Simulation summary

When ZrTi<sub>5</sub>NbBi [Amm2] is calculated with r2SCAN+SOC (remark: doubtful: the cell and its end members may not have kept one structure), the mixing enthalpy with respect to Amm2 Ti<sub>6</sub>NbBi and Amm2 Zr<sub>6</sub>NbBi is 6.075 meV atom⁻¹.
When Ti<sub>4</sub>RuFe<sub>3</sub> [P4/mmm] is calculated with SevenNet-0 (machine-learned potential), the modulus of rigidity (Hill average) is 31.17 GPa, the E<sub>VRH</sub> is 88.34 GPa, the elastic modulus C<sub>11</sub> is 271.1 GPa, the elastic modulus C<sub>12</sub> is 137.1 GPa, the elastic modulus C<sub>13</sub> is 138.6 GPa and the elastic modulus C<sub>33</sub> is 231.3 GPa.
When a (001)-oriented surface of CaMgIn [Pnma] (thickness t = 4.4 Å) is calculated with r2SCAN, the WF is 3.05 eV.
When ordered Cd<sub>0.25</sub>Zn<sub>0.5</sub>Hg<sub>0.25</sub>Se<sub>0.75</sub>Te<sub>0.25</sub> [Cm] is calculated with PET-OMAD-S (machine-learned potential), the modulus of rigidity (Hill average) is 19.37 GPa, the E<sub>VRH</sub> is 51.76 GPa, the highest Gamma-point phonon wavenumber of the calculated cell is 199.5 1/cm, the mixing enthalpy with respect to R3m CdHg<sub>3</sub>Se<sub>3</sub>Te and R3m CdZn<sub>3</sub>Se<sub>3</sub>Te is 3.976 meV atom⁻¹, the ν<sub>H</sub> is 0.336 and the v<sub>L</sub> (polycrystal) is 3.531 km s⁻¹.
We ran vdW-DF-cx on N incorporated on the O sublattice in Sr<sub>3</sub>AlO [Pm-3m] (substituted fraction x = 1/8) (remark: doubtful: it includes the strain energy of another functional's geometry) and found that its energy of substitution is 3.74 eV.
We ran SOGGA11 on Al2SbP [P-4m2] and found that its modulus of rigidity (Hill average) is 31.69 GPa, its E<sub>VRH</sub> is 82.52 GPa, its mixing enthalpy with respect to F-43m AlP and F-43m AlSb is 68.87 meV atom⁻¹, its ν<sub>H</sub> is 0.302, its v<sub>L</sub> (polycrystal) is 5.652 km s⁻¹ and its polycrystalline transverse sound velocity is 3.010 km s⁻¹.
When Ag<sub>2</sub>La<sub>4</sub>HgSn [Pmmm] is calculated with PBEsol, the cell volume per atom is 27.6 A^3/atom.
When a (001)-oriented surface of LaRhSi<sub>2</sub> [Cmcm] (thickness t = 6.3 Å) is calculated with r2SCAN, the WF is 3.81 eV.
We ran MS0 on Sb incorporated on the Se sublattice (site 1 of 3) in selenium monosulfide (SeS) [P1] (substituted fraction x = 1/12) and found that its highest spin moment of any atom is 0.333 Bohr magnetons.
We ran HSE06+D3 on a 2D sheet of Bi<sub>2</sub>S<sub>2</sub>Te [R-3m] (thickness of 3 layers) and found that its calculated lowest direct bandgap is 1.891 eV.
We ran r2SCAN+rVV10 on nevskite (BiSe) [P-3m1] and found that its calculated HOMO-LUMO energy gap ΔE<sub>HL</sub> is 0.000 eV.
When a neutral Cu-on-Ni antisite defect (site 3 of 3) in Y<sub>2</sub>Ni<sub>4</sub>CuP<sub>3</sub> [P-4m2] (40-atom supercell) is calculated with HISS, the near-Fermi-level density of states (DOS, window half-width ≈ 0.4 eV) is 0.287 states/eV per atom.